{"compound": "rhombohedral FeBiO₃", "system": "ε_[0001] = +2%, uniaxial", "method": "GGA-PBEsol", "largest spin moment on one atom [μB]": 3.629, "energy relative to the unstrained cell [meV/atom]": 1.545, "uniaxial stress, positive in tension [GPa]": 2.365, "measured": "unstrained FeBiO3 (perovskite, R3c): ordered moment = 3.7 μB (for Fe, neutron diffraction)"}
{"compound": "rhombohedral Mn₄V₃MgO₁₂", "space_group": "R3̄, rhombohedral", "method": "r²SCAN", "largest spin moment on one atom [μB]": 4.210}
{"compound": "orthorhombic NiCoCuO₄", "space_group": "Pnma, orthorhombic", "method": "PBE+U", "largest spin moment on one atom [μB]": 2.790}
{"compound": "orthorhombic SnFeCu₂S₄", "space_group": "Fmm2, orthorhombic", "method": "GGA-PBEsol", "largest spin moment on one atom [μB]": 2.976}
{"compound": "trigonal Mn₂V₃Sr₅O₁₅", "space_group": "P3̄m1, trigonal", "method": "r²SCAN", "largest spin moment on one atom [μB]": 3.750}
{"compound": "monoclinic MnCl₂", "space_group": "C2/m, monoclinic", "system": "[010], [100] shear strain component = +1.5%", "method": "LDA+U", "largest spin moment on one atom [μB]": 4.569}
{"compound": "trigonal SnVS₄", "space_group": "P3m1, trigonal", "system": "-2.25% biaxial strain in (0001), no Poisson relaxation", "method": "LDA", "largest spin moment on one atom [μB]": 1.216}
{"compound": "tetragonal PbPd₂Gd₂", "space_group": "P4/mbm, tetragonal", "method": "PBE+U", "largest spin moment on one atom [μB]": 6.950}
{"compound": "tetragonal MnAu₂F₆", "space_group": "P4₂/mnm, tetragonal", "method": "r²SCAN", "largest spin moment on one atom [μB]": 3.970}
{"compound": "tetragonal V₂Ca₃O₅F₂", "space_group": "I4/mmm, tetragonal", "method": "PBE+U", "largest spin moment on one atom [μB]": 1.810}
{"compound": "monoclinic VMnSb₂Br₂", "space_group": "Pm, monoclinic", "method": "MS2", "largest spin moment on one atom [μB]": 3.463}
{"compound": "cubic MnRb₂F₆", "system": "ε_biax = -0.8% in the (111) plane", "method": "optB88-vdW+U", "largest spin moment on one atom [μB]": 2.903}
{"compound": "cubic SnFeBa₂O₆", "space_group": "Fm3̄m, cubic", "method": "GGA-PBEsol", "largest spin moment on one atom [μB]": 3.166, "energy relative to the P4/mmm structure [meV/atom]": 22.28}
{"compound": "tetragonal SnCdCu₂O₄", "space_group": "P4mm, tetragonal", "method": "r²SCAN", "remark": "doubtful", "largest spin moment on one atom [μB]": 0.229}
{"compound": "monoclinic TiCoLi₂O₄", "space_group": "P2/m, monoclinic", "method": "GGA-PBEsol", "largest spin moment on one atom [μB]": 0.916}
{"compound": "ErAs", "space_group": "F-43m", "method": "GGA-PBE", "largest spin moment on one atom [μB]": 2.702, "energy relative to the rocksalt structure [meV/atom]": 451.1}
{"compound": "Be8VZn4", "space_group": "I4/mmm", "method": "GGA-PBE", "largest spin moment on one atom [μB]": 0.000}
{"compound": "orthorhombic Fe₂CuSr₂O₅", "space_group": "Immm, orthorhombic", "method": "r²SCAN", "largest spin moment on one atom [μB]": 3.580}
{"compound": "Sn7CuO8", "space_group": "Cm", "method": "rev-vdW-DF2", "largest spin moment on one atom [μB]": 0.342}
{"compound": "orthorhombic RuCu₂Eu₂P₄", "space_group": "Ibam, orthorhombic", "method": "PBE+U", "largest spin moment on one atom [μB]": 6.700}
{"compound": "K2NaMnF6", "space_group": "I4/mmm", "method": "GGA-PBE", "largest spin moment on one atom [μB]": 3.602}
{"compound": "rhombohedral FeMnO₃", "space_group": "R3c, rhombohedral", "system": "at 6 gigapascals", "method": "PBE+U", "largest spin moment on one atom [μB]": 4.160}
{"compound": "monoclinic Mn₆O₅F₇", "space_group": "C2, monoclinic", "method": "r²SCAN", "largest spin moment on one atom [μB]": 4.040}
{"compound": "orthorhombic MnGaSr₂O₅F", "space_group": "Pmmm, orthorhombic", "method": "r²SCAN", "remark": "not the ground state", "largest spin moment on one atom [μB]": 2.760}